Simulation summary

interstitial P atom beneath the Al₃Ti(110) surface with Al termination, areal phosphorus concentration 1.4 nm⁻², lowest-energy configuration with the atom in the first 2.15 Å below the surface
functional: rev-vdW-DF2
remark: a host atom moved far off its site; metastable, as a structure with a displaced host atom lies over 1 eV lower
vibrational frequency of P in the fixed host (lowest of three modes): 238 cm⁻¹
vibrational frequency of P in the fixed host (middle of three modes): 266 cm⁻¹
vibrational frequency of P in the fixed host (highest of three modes): 354 cm⁻¹